First-principles data

Within r²SCAN+rVV10, Au2Se3O10 (space group Cmc21, no. 36) is found to have an electron effective mass m* of 0.54 m_0.
Ni2Mg2La (space group C2/m, no. 12) was studied in DFT-r2SCAN, where its mean La Bader volume equals 24.6 Å^3, its mean Mg Bader volume equals 12.2 Å^3 and its mean Ni Bader volume equals 26.5 Å^3.
Within DFT-r2SCAN, Nb2Ru5AlSi2 (space group P4/mbm) is found to have a n(Si 3p) per atom summed over filled states of 2.6 and a normalized first moment of the occupied Si 3p projected density of states about E_F of -4.94 eV.
Within r²SCAN+SOC, C11H18O3S2 (space group C2, no. 5) is found to have a spin-splitting energy ΔE (VB) of 0.00 meV and a CB spin splitting of 0.00 meV.